DFT results

Crystal	Symmetry	Case	Theory	Remark	Result
ZrTi4N5	No. 87	(001) plane strained biaxially by -1%	GFN1-xTB (tight binding)	-	energy relative to the unstrained cell 2.156 meV/atom; mean in-plane stress, positive in tension -4.486 GPa
SnPbHf2O6	No. 38	(010) plane strained biaxially by -1%	SevenNet-0 (machine-learned potential)	-	energy relative to the unstrained cell 2.077 meV/atom; mean in-plane stress, positive in tension -2.315 GPa
Mg3Zn2O5	No. 12	-1.5% uniaxial strain parallel to [001]	DFT-PBEsol	-	energy relative to the unstrained cell 2.009 meV/atom; uniaxial stress, positive in tension -4.260 GPa
δ-H3AlO3	-	(001) plane strained biaxially by +1%	DFT-PBE	-	energy relative to the unstrained cell 0.686 meV/atom; mean in-plane stress, positive in tension 2.247 GPa
zinc-blende boron monophosphide	No. 216	(111) plane strained biaxially by -3%	DFT-r2SCAN	-	energy relative to the unstrained cell 33.70 meV/atom; mean in-plane stress, positive in tension -15.79 GPa
BaIn2	P4/nmm	-4.5% uniaxial strain along [110], other dimensions held	DFT-r2SCAN	-	energy relative to the unstrained cell 16.56 meV/atom; uniaxial stress, positive in tension -3.626 GPa
molybdenum(IV) selenide	-	nanosheet, both in-plane lattice constants changed by -1%	CHGNet 0.3.0 (machine-learned potential)	-	energy relative to the unstrained cell 3.034 meV/atom; mean in-plane stress, positive in tension -1.609 N/m
PbSn2O3	No. 129	uniaxially strained by +1.5% along [001], zero transverse strain	DFT (LDA)	-	energy relative to the unstrained cell 0.415 meV/atom; uniaxial stress, positive in tension 0.502 GPa
Li4AlTaO6	Amm2	-3% biaxial strain in the (100) plane	PET-MAD-S 1.6 (machine-learned potential)	-	energy relative to the unstrained cell 8.879 meV/atom; mean in-plane stress, positive in tension -4.754 GPa
rock-salt titanium(III) nitride	No. 225	(001) plane strained biaxially by -1.5%	MEAM (force field)	-	energy relative to the unstrained cell 10.46 meV/atom; mean in-plane stress, positive in tension -12.11 GPa
InGa3O6	Cm	-2% biaxial strain in the (010) plane	GFN1-xTB (tight binding)	-	energy relative to the unstrained cell 6.967 meV/atom; mean in-plane stress, positive in tension -4.825 GPa
zinc-blende InAs	F-43m	+3% biaxial strain in the (110) plane, other dimensions held	AM05	-	energy relative to the unstrained cell 19.13 meV/atom; mean in-plane stress, positive in tension 3.288 GPa
Ta2VMn	No. 10	+2% (001) biaxial strain, out-of-plane dimension fixed	MACE-MPA-0 (machine-learned potential)	-	energy relative to the unstrained cell 16.98 meV/atom; mean in-plane stress, positive in tension 8.240 GPa
Li3N-type trisodium nitride	-	shear strain of +1.12% between the [0001] and [1-100] directions	DFT-PBEsol	-	energy relative to the unstrained cell 0.075 meV/atom; shear stress 0.109 GPa
SnGeS2Se2	No. 6	uniaxially strained by +2.4% along [001], zero transverse strain	PBE+D3(BJ)	-	energy relative to the unstrained cell 4.774 meV/atom; uniaxial stress, positive in tension 2.767 GPa
TaCoAl10	No. 148	(0001) plane strained biaxially by -1.6%	EAM (force field)	doubtful: it relaxed to a cell whose proportions differ from the given one's by over 8%	energy relative to the unstrained cell 4.875 meV/atom; mean in-plane stress, positive in tension -3.105 GPa
Zr3Fe4Sb2	No. 189	+3% uniaxial strain parallel to [11-20]	DFT-PBE	-	energy relative to the unstrained cell 6.560 meV/atom; uniaxial stress, positive in tension 3.884 GPa
CdCuZnTe3	No. 44	uniaxially strained by +1% along [010], zero transverse strain	PET-MAD-S 1.6 (machine-learned potential)	-	energy relative to the unstrained cell 0.623 meV/atom; uniaxial stress, positive in tension 0.681 GPa
monoclinic titanium(II) oxide	-	(001) plane strained biaxially by -1%	DFT-r2SCAN	-	energy relative to the unstrained cell 3.369 meV/atom; mean in-plane stress, positive in tension -4.817 GPa
GeSi3O8	No. 65	(001) plane strained biaxially by +0.8%	rigid-ion Morse (force field)	-	energy relative to the unstrained cell 1.438 meV/atom; mean in-plane stress, positive in tension 3.253 GPa
FeSi-type manganese silicide	-	-1.5% (001) biaxial strain, out-of-plane dimension fixed	DFT-PBE	doubtful	energy relative to the unstrained cell 9.135 meV/atom
t-zirconium(IV) oxide	-	+1.5% uniaxial strain parallel to [001]	DFT-PBEsol	-	energy relative to the unstrained cell 1.972 meV/atom; uniaxial stress, positive in tension 4.163 GPa
zinc-blende ZnSe	-	(111) plane strained biaxially by +1%	DFT-PBE	-	energy relative to the unstrained cell 1.532 meV/atom; mean in-plane stress, positive in tension 1.143 GPa
Hf5Zr2C7	I4/mmm	-1% biaxial strain in the (001) plane	PET-OMAD-S (machine-learned potential)	-	energy relative to the unstrained cell 4.329 meV/atom; mean in-plane stress, positive in tension -5.752 GPa